We ran GGA-PBEsol on Ti4NiAl5 (P4/mmm, #123) and found that its enthalpy of formation is -0.47 eV/atom.
When Ta6W5Al (Immm) is calculated with MACE-MPA-0 (machine-learned potential), the enthalpy of formation is -0.11 eV/atom.
When Ge7Sn (P-43m) is calculated with SCAN (remark: doubtful: it includes the strain energy of another functional's geometry), the enthalpy of formation is 0.04 eV/atom.
We ran GGA-PBEsol on Pb2Sn3O8 (C2/m, #12) and found that its enthalpy of formation is -1.58 eV/atom.
We ran GGA-PBEsol on Sn4ZnSe5 (I4, #79) and found that its enthalpy of formation is -0.42 eV/atom.
When V3Cr4 (R-3, #148) is calculated with r²SCAN (remark: doubtful: a missing or small moment may come from starting with too little spin, or none), the enthalpy of formation is 0.07 eV/atom.
When SiC (P63/mmc, #194) is calculated with rev-vdW-DF2, the enthalpy of formation is 0.26 eV/atom. In experiments on SiC (β, cubic, F-43m), the formation enthalpy is -65.3 kJ/mol (298 K).
When CaMgCu2P2 (P-3m1, #164) is calculated with r2SCAN+D3(BJ) (remark: doubtful: it includes the strain energy of another functional's geometry), the enthalpy of formation is -0.76 eV/atom.
When BaGaGeF (P4/nmm, #129) is calculated with HSE (remark: doubtful: it includes the strain energy of another functional's geometry), the enthalpy of formation is -1.77 eV/atom.
We ran HSE on LiIn7 (Fm-3m) (remark: doubtful: it includes the strain energy of another functional's geometry) and found that its enthalpy of formation is -0.06 eV/atom.
We ran optB86b-vdW on PdO2F (C2221, #20) (remark: doubtful: it includes the strain energy of another functional's geometry) and found that its enthalpy of formation is -0.63 eV/atom.
We ran r²SCAN on CsInSe2 (C2/c) and found that its enthalpy of formation is -1.12 eV/atom.
When CaTiSeO6 (P-31c, #163) is calculated with SevenNet-0 (machine-learned potential), the enthalpy of formation is -2.07 eV/atom.
When Mn3AlTe6 (Pm, #6) is calculated with SevenNet-0 (machine-learned potential), the enthalpy of formation is -0.21 eV/atom.
We ran HSE on CoPtBr6 (C2/m) (spins ferromagnetic) (remark: doubtful: it includes the strain energy of another functional's geometry) and found that its enthalpy of formation is -0.65 eV/atom.
We ran r²SCAN on Cu2CdSnSe3Te (Aem2, #39) and found that its enthalpy of formation is -0.40 eV/atom.
We ran vdW-DF on SrPdAgAsSb (P4/nmm, #129) (remark: doubtful: it includes the strain energy of another functional's geometry) and found that its enthalpy of formation is -0.50 eV/atom.
We ran r²SCAN on Al5MoRh4 (P4/mmm, #123) and found that its enthalpy of formation is -0.94 eV/atom.
We ran r²SCAN on Cs4Ag2AsSb (Amm2, #38) and found that its enthalpy of formation is -0.50 eV/atom.
We ran r²SCAN on Fe5Ga2Al (I4/mmm, #139) (FM spin arrangement) (remark: doubtful: it relaxed to a cell whose proportions differ from the given one's by over 8%) and found that its enthalpy of formation is -0.08 eV/atom.
We ran OFR2 on Ta2Pt2Se5Te3 (P3m1, #156) (remark: doubtful: it includes the strain energy of another functional's geometry) and found that its enthalpy of formation is -0.45 eV/atom.
We ran GGA-PBEsol on Al4SSe5 (C2/m, #12) and found that its enthalpy of formation is -0.77 eV/atom.
We ran MACE-MPA-0 (machine-learned potential) on FeRh4AgGa2 (P4/mmm) and found that its enthalpy of formation is -0.33 eV/atom.
We ran SCAN on PbGe14Si (P3m1, #156) (remark: doubtful: it includes the strain energy of another functional's geometry) and found that its enthalpy of formation is 0.07 eV/atom.